Simulation summary

According to r2SCAN+rVV10 and r2SCAN, F$_{2}$OSn (Pca2$_{1}$) has a main Raman peak position of 198 1/cm, a strongest Raman peak area as % of total spectral area of 36, a scattering efficiency of the strongest Raman line of 120 ×10⁻⁹ per cm per sr, a Raman scattering efficiency integrated over the whole spectrum of 330 ×10⁻⁹ per cm per sr and an average electronic dielectric constant of 2.95.
At the r2SCAN+rVV10 level, InSe$_{3}$Si (P-31m) (T/K = 300) shows a median v$_{g}$ (heat carriers, highest-κ direction) of 2.1 km s⁻¹ and a median phonon lifetime (heat-carrying modes, κ$_{max}$ direction) of 16 ps.